{"formula": "cubic AsTl", "sg": "F-43m", "xc": "r2SCAN+rVV10", "bulk modulus B0 [GPa]": 49}
{"formula": "cubic ordered Mg0.25Hg0.75Te", "sg": "P-43m", "xc": "HSE06 with spin-orbit coupling", "difference between the direct and fundamental band gaps (HSE06+SOC) [eV]": 0.00, "HSE06 energy gap without minus with spin-orbit interaction [eV]": 0.29}
{"formula": "tetragonal N2SrTi", "sg": "P4/nmm", "case": "(001) slab", "xc": "DFT-r2SCAN", "specific surface energy [J m-2]": 0.75}
{"formula": "tetragonal N5Sc2Zr3", "sg": "I4/mmm", "xc": "DFT-r2SCAN", "magnetization M [μB per atom]": 0.00}
{"formula": "Ba4Ge2O", "sg": "P21/m", "xc": "r2SCAN+rVV10", "magnetization M [μB per atom]": 0.00}
{"formula": "tetragonal Pt4Tc", "sg": "I4/m", "xc": "DFT-r2SCAN", "ρ_calc [g/cm³]": 19.45, "crystal binding energy relative to isolated atoms [eV/atom]": 5.91, "electronic DOS g(EF) [per eV per atom]": 0.811}
{"formula": "GeSbO3(AsO4)", "sg": "P-1", "xc": "r2SCAN+rVV10", "ρ_calc [g/cm³]": 4.49, "crystal binding energy relative to isolated atoms [eV/atom]": 4.52}
{"formula": "monoclinic AuLaN2", "sg": "C2/m", "case": "ISPIN = 1", "xc": "DFT-r2SCAN", "average volume per atom [Å3/atom]": 17.3}
{"formula": "monoclinic AgLiS3Si", "sg": "P21/c", "case": "P replacing S", "xc": "r2SCAN+rVV10", "room-temperature linewidth of the acceptor emission band [eV]": 0.35}
{"formula": "Zn2SnSiP4", "sg": "I-4", "xc": "r2SCAN+rVV10", "magnetization M [μB per atom]": 0.00}
{"formula": "rhombohedral GdO2Rb", "sg": "R-3m", "xc": "r2SCAN+rVV10", "ρ_calc [g/cm³]": 6.53, "energy relative to the most stable decomposition products [meV atom⁻¹]": -131, "crystal binding energy relative to isolated atoms [eV/atom]": 5.63}
{"formula": "orthorhombic B6FeTi", "sg": "Pmn21", "xc": "DFT-r2SCAN", "bulk modulus B0 [GPa]": 267}
{"formula": "monoclinic GeN8Si5Sr", "sg": "Cm", "xc": "DFT-HSE06", "calculated Eg [eV]": 4.63}
{"formula": "tetragonal As8RuW9", "sg": "P4/m", "xc": "a learned potential, on a structure that the potential relaxed and DFT didn't", "V_MLIP (MLIP-relaxed geometry, not DFT-relaxed) [Å3/atom]": 16.61, "E_f (MLIP energy and geometry, not DFT-relaxed) [eV/atom]": -0.028, "ΔE_MLIP vs. competing phases (MLIP-relaxed, not DFT-relaxed) [meV atom⁻¹]": 124}
{"formula": "orthorhombic PdPr2Sn6", "sg": "Cmmm", "case": "(101) slab", "xc": "DFT-r2SCAN", "specific surface energy [J m-2]": 0.89}
{"formula": "Sc3TlB5", "sg": "R-3m", "xc": "DFT-r2SCAN", "magnetization M [μB per atom]": 0.00}